We ran r2SCAN+rVV10 on GeSO in Cm, No. 8 and found that its formation energy is -0.91 eV/atom.

We ran MACE-MPA-0 (machine-learned potential) on Sn₆S₅Se in P3̄m1, No. 164 and found that its formation energy is -0.41 eV/atom.

We ran RPA@r2SCAN on LiPdH in P4/mmm, No. 123 and found that its formation energy is -0.35 eV/atom.

When TaHfMo₂P₄ in Pmm2, No. 25 is calculated with hybrid DFT (HSE06), the lowest zone-center optical phonon frequency (negative if imaginary) is 105.8 cm-1.

We ran PBEsol0 on SnPbGe3Si3 in Pm (+0.8% biaxial strain in the (001) plane) and found that its computed energy band gap is 0.93 eV.

We ran DFT-PBEsol on In₂NAs in P4̄m2, No. 115 and found that its density is 6.300 g/cc, its mean NN distance is 2.357 Å, its lattice parameter a is 3.965 Å, its unit-cell parameter c is 10.68 Å and its mean distance between the nitrogen site and the 4 closest atoms is 2.232 Å.

We ran rSCAN on IrO2 in P42/mnm and found that its density of electronic states g(E) within roughly 0.2 eV on either side of the Fermi level is 0.490 states/eV per atom.

We ran DFT-PBEsol on BaSrLuBiO₆ in F4̄3m, No. 216 and found that its maximum phonon frequency at Γ (simulation cell) is 721.4 cm-1.

We ran r2SCAN+D3(BJ) on Hf₂TiTe₆ in P3̄m1, No. 164 and found that its lowest zone-center optical phonon frequency (negative if imaginary) is 18.26 cm-1.

When Ba₄Zn₂Sb₃P in Cm, No. 8 is calculated with hybrid DFT (HSE06), the formation energy is -1.02 eV/atom.

When Ag₂CdGeSeTe₃ in Cm, No. 8 (+1% uniaxial deformation along [100]) is calculated with DFT (r2SCAN), the strain energy is 0.378 meV atom⁻¹ and the axial stress under uniaxial loading (tensile positive) is 0.391 GPa.

When Ba₂Ag₂Bi₂SeS₅ in Pm, No. 6 is calculated with DFT-PBEsol, the speed of sound (shear waves, polycrystal) is 1.934 km/s and the Debye temperature derived from elastic moduli is 217.3 K.

We ran PET-MAD-S 1.6+D3(BJ) (machine-learned potential) on Cu2SnBr6 in R-3 and found that its lowest zone-center optical phonon frequency (negative if imaginary) is 41.54 cm-1.

We ran HSEsol on VGeP in I4mm, No. 107 (remark: without LO-TO splitting) and found that its ω_max(Γ) is 368 cm-1.

When WV₂TaC₄ in R3m, No. 160 is calculated with PET-OMat-S (machine-learned potential), the modulus of rigidity (Hill average) is 175.2 GPa, the Young's modulus E in the Hill approximation is 437.6 GPa, the stiffness matrix element C11 is 522.0 GPa, the stiffness matrix element C12 is 168.4 GPa, the stiffness matrix element C13 is 187.0 GPa and the stiffness matrix element C33 is 489.0 GPa.

When RbZnSb in P6̄m2, No. 187 is calculated with SCAN0, the computed direct band gap is 1.866 eV.

When MgHg₄SSeTe₃ in Cm, No. 8 is calculated with DFT (r2SCAN), the density is 6.975 g/cc, the mean NN distance is 2.680 Å, the lattice parameter a is 23.24 Å, the b is 4.470 Å, the unit-cell parameter c is 6.279 Å and the lattice angle β of the conventional cell is 105.4 deg.

We ran DFT-PBEsol on CoNiCuAl₂ in P3m1, No. 156 (+4.5% shear, axes [0001] and [11̄00]) and found that its lowest zone-center optical phonon frequency (negative if imaginary) is 136.3 cm-1.

When CsLiZnO2 in P3m1 is calculated with PBEsol+D3, the hole eff. mass (directional harmonic avg.) is 1.657 m₀.

When CaLaIrZn in Amm2, No. 38 is calculated with AM05+SOC, the density of electronic states g(E) within roughly 0.2 eV on either side of the Fermi level is 0.696 states/eV per atom and the Fermi velocity averaged over the Fermi surface is 3.332 10⁵ m/s.

We ran DFT (r2SCAN) on Y₂ScInN₄ in Pmmm, No. 47 and found that its electron effective mass is 0.26 m₀.

We ran DFT-PBEsol on FeGa in Pm3̄m, No. 221 and found that its density of electronic states g(E) within roughly 0.2 eV on either side of the Fermi level is 1.158 states/eV per atom, its Fermi velocity averaged over the Fermi surface is 2.803 10⁵ m/s, its spin polarization ratio near the Fermi energy is -72.93 %, its modulus of rigidity (Hill average) is 91.30 GPa, its Young's modulus E in the Hill approximation is 237.8 GPa and its stiffness matrix element C11 is 266.6 GPa.

We ran hybrid DFT (HSE06) on molybdenum dinitride (MoN₂) in P6̄m2, No. 187 (-3% biaxial strain parallel to (0001)) and found that its computed direct band gap is 1.805 eV.

When Sc₂HfZnN in P4/mmm, No. 123 is calculated with PET-OMat-S (machine-learned potential), the modulus of rigidity (Hill average) is 86.97 GPa, the Young's modulus E in the Hill approximation is 209.9 GPa, the stiffness matrix element C11 is 233.1 GPa, the stiffness matrix element C12 is 45.19 GPa, the stiffness matrix element C13 is 58.93 GPa and the stiffness matrix element C33 is 287.9 GPa.

We ran DFT (r2SCAN) on ordered Sn₀.₅Ge₀.₅O₂ in Cmmm, No. 65 ((001)-plane biaxial strain: +3%, cell clamped out of plane) and found that its computed energy band gap is 1.19 eV.

When CaPtAs2O8 in C2/m (+1% biaxial strain in the (001) plane) is calculated with vdW-DF3-opt1, the volume is 13.0 Å³ per atom.

We ran WC on MgZn₂Se₃ in Cm, No. 8 and found that its electron effective mass is 0.12 m₀.

Measurements on AgInTe2 (I-42d) find a smallest direct gap of 1.12 eV (300 K, absorption). We ran hybrid DFT (HSE06) on silver indium telluride (AgInTe₂) in P4̄m2, No. 115 and found that its computed direct band gap is 0.666 eV.

When tetragonal palladium(II) oxide is calculated with PET-OMAD-S (machine-learned potential), the bulk elastic modulus is 167 GPa.

We ran DFT (r2SCAN) on SrAgIn2Ge in I4mm and found that its formation energy is -0.42 eV/atom.

When Zr₄FePd in P4/mmm, No. 123 is calculated with SevenNet-l3i5 (machine-learned potential), the stiffness matrix element C44 is 21.34 GPa, the isotropic Poisson ratio (VRH) is 0.413, the polycrystalline longitudinal sound velocity is 4.566 km/s, the speed of sound (shear waves, polycrystal) is 1.756 km/s and the Debye temperature derived from elastic moduli is 220.8 K.

When InBNP in R3m, No. 160 (P = 5 GPa) is calculated with SCAN+rVV10, the volume is 13.3 Å³ per atom.